Computed values

Formula; Symmetry; Theory; Result
K2(OH)Cl; P21/m; HSE; "calculated least direct gap 5.49 eV; calculated band gap with spin-orbit coupling 5.49 eV"
Mg2NiPdAs2; Ibam; r²SCAN; "permittivity at 633 nm (ε1) 4.4; permittivity at 633 nm (ε2) 4.0"
orthorhombic TbCr6Ge6; Amm2; r²SCAN; states at the Fermi level 0.33 per eV per atom
monoclinic C8H16CuF6N4O4V; P2/c; r²SCAN+rVV10; "field gradient Vzz (Cu) -11.9 ×10²¹ V/m²; field gradient's asymmetry (Cu) 0.01; quadrupole coupling size (Cu) 63.5 MHz; highest NQR line (Cu) 31.7 MHz; field gradient Vzz (V) 11.1 ×10²¹ V/m²; field gradient's asymmetry (V) 0.04"
monoclinic C9H14BrNO; Cc; r²SCAN+rVV10; volume 8.4 Å³/atom
SrAg2PuCl8; P-1; r²SCAN+U; "mean Bader charge (Ag) 0.68 e; mean Bader charge (Sr) 1.64 e; mean Bader charge (Pu) 2.27 e; mean Bader charge (Cl) -0.66 e"
triclinic CdV2O2F8; P-1; r²SCAN+rVV10 shifted to the HSE06 gap; "onset of direct absorption at 1 per μm 5.29 eV; calculated onset above band gap 0.04 eV; onset of direct absorption at 10 per μm 5.90 eV; direct absorption at 589 nm 0.00 per μm; efficiency of an ideal solar cell 0.5 μm thick by direct absorption 0.0 %"
monoclinic Ba16Pt3Ag5; Cm; r²SCAN; states at Fermi level with spin-orbit coupling 0.66 per eV per atom